Computed values

diamond cubic elemental silicon in Fd-3m, No. 227, germanium–zinc complex (Ge_Si–Zn_Si), charge +1, spin 3/2, about C3v symmetry, nucleus: Ge with 3 Si at 2.39 Å and 1 Zn at 2.49 Å, part of the defect, 2.49 Å from the atom with the most spin by DD-PBE0 on HSE06 geometries (remark: the ground state is unsure; probably depends on the cell's size; sensitive to the k-mesh) => net spin within the atom's Voronoi cell 0.219 electrons
aqueous [TiF(OH)(H2O)4]²⁺, octahedral, singlet by B3LYP-D4/C-PCM with no outer waters => Ti–F bond length 1.780 Å, Ti–O(hydroxide) bond distance 1.745 Å, shortest Ti–O(water) distance 2.038 Å, greatest titanium–oxygen bond length to an aqua ligand 2.126 Å
H2 adsorbed on Co/Si-terminated CoSi(100) by optB88-vdW//rev-vdW-DF2 (remark: the same calculation in rev-vdW-DF2 missed its lab check) => adsorption energy (negative values indicate binding) -0.59 eV
Cl–Cu pair (neutral atoms, isolated), lowest electronic state found, classical scattering by the repulsive part of the potential, by centre-of-mass energy by scalar-relativistic Hartree-Fock (remark: not checked against measurements) => momentum-transfer cross section at 100 eV 3.02 Å², momentum-transfer cross section at 300 eV 1.80 Å², momentum-transfer cross section at 1000 eV 0.963 Å², momentum-transfer cross section at 3000 eV 0.459 Å²
(100) slab in vacuum with 4 cation layers cleaved from bulk θ-Al2O3 (space group C2/m), indexed on a 11.8 × 2.9 × 5.6 Å cell, bare by LDA on r2SCAN+rVV10 geometries (remark: not checked against measurements) => surface energy γ (mean of both faces) 0.91 J/m², energy relative to the bulk α (corundum, R-3c) phase 359.3 meV per cation, energy of the crystal that it was cut from relative to the bulk α (corundum, R-3c) phase 127.8 meV per cation, absolute electrostatic potential energy difference between the vacuum regions on either side of the slab 0.00 eV
gas-phase dissociation nPr → C2H5 + CH2, parent molecule: propyl radical by r2SCAN-D4//ωB97X-D3(BJ) (remark: not checked against measurements) => D_0 3.93 eV
yttrium aluminum garnet (Y3Al5O12), chlorine atom occupying an oxygen lattice site (Cl_O) by r2SCAN => unpaired electron count at charge +1 0.0, unpaired electron count at charge 0 1
Rh in Fm-3m, (110) surface, 16.1 Å slab, relaxed in the 1×1 cell, cut between atomic planes 1.34 Å apart, for the outermost Rh atom by r2SCAN (remark: r2SCAN probably overstates the clean faces' magnetism) => outward displacement from the ideal bulk position -0.11 Å, in-plane displacement from the bulk position 0.00 Å, partial charge from Bader analysis -0.02 e, d_min(Rh-Rh) 2.595 Å, magnetic moment on the atom 0.80 μB